First-principles data

formula, symmetry, system, method, mean density of states in a window of roughly ±0.2 eV centred on E_F [states/eV per atom]
V₅Al₃, #139, "(100)-oriented surface, 9.1 Å thick film", HISS, 0.481